Simulation summary

Q: What does PBEsol give for Ta2NbP3 (P-62m)?
A: The lowest Γ-point phonon frequency excluding acoustic modes (imaginary reported as negative) is 143.2 1/cm.

Task: estimate the MS2 result for the (010) surface of Ga4PAs3 (Cm) (6.0 Å film).
Answer: electron affinity χ 4.82 eV

Q: What does HSE06 give for a sheet of Sb2Te3 (R-3m) (3 layers)?
A: The electron affinity χ is 4.30 eV.

Q: What does MACE-MPA-0 (machine-learned potential) give for Au₄In₄Sn₃Sb (Pm)?
A: The formation energy is -0.18 eV atom⁻¹.

Task: estimate the PBEsol result for a (110)-oriented slab of indium mononitride (about 11 Å thick, with B for the outermost In).
Answer: electron affinity χ 5.88 eV

Task: estimate the PBE result for the InGaPSb (112̄0) surface (R3m) (6.4 Å film).
Answer: surface energy γ 0.33 J m⁻²

Task: estimate the PBE result for ordered Hg₀.₂₅Zn₀.₇₅Te (P3m1).
Answer: lattice parameter a 4.428 Å and c 14.62 Å

Q: What does LDA give for the VNbSe₄ (1 0 0) surface (Cmmm) (4.3 Å film) (remark: doubtful: it includes the strain energy of another functional's geometry)?
A: The surface energy γ is 0.86 J m⁻².

Task: estimate the WC result for InGaAlAs₃ (Imm2).
Answer: harmonic average of the effective mass of holes over crystal directions 0.091 m0

Task: estimate the LDA result for Ti₂RuNiSi₂ (R3̄m).
Answer: lattice parameter a 3.822 Å and c 21.03 Å

Task: estimate the PBE result for a neutral vacancy on the oxygen sublattice in Sr₂LaRuO₆ (R3̄) (30-atom cell) (remark: not the ground state).
Answer: cell spin magnetic moment 5 Bohr magnetons and maximum local spin moment 1.577 Bohr magnetons

Q: What does r2SCAN give for ordered In₀.₅Al₀.₅P (P4̄m2)?
A: The formation energy is -0.54 eV atom⁻¹.